{"formula": "dissociative electron attachment to gas-phase ReO₂H yielding Re(O)H⁻ + O", "xc": "PBE0-D3(BJ)//ωB97X-D3(BJ)", "remark": "not checked against measurements; a ground state's spin is unsure", "thermochemical threshold at 0 K [eV]": 5.44}
{"formula": "dissociative electron attachment to gas-phase SiH₂ClI yielding SiH₂Cl⁻ + I", "xc": "r2SCAN-D4//ωB97X-D3(BJ)", "remark": "not checked against measurements", "thermochemical threshold at 0 K [eV]": 1.38}
{"formula": "gas-phase DEA channel OAc + e⁻ → CO₂⁻ + CH₃", "case": "parent molecule: the neutral radical of the acetato ligand", "xc": "PBE0-D3(BJ)//ωB97X-D3(BJ)", "remark": "not checked against measurements", "thermochemical threshold at 0 K [eV]": 0.02}
{"formula": "gas-phase dissociative attachment (e + BH₂(NH₃) → H + BH(NH₃)⁻, anion made up of weakly associated fragments)", "xc": "CCSD(T)//ωB97X-D3(BJ)", "remark": "not checked against measurements", "thermochemical threshold at 0 K [eV]": 4.27}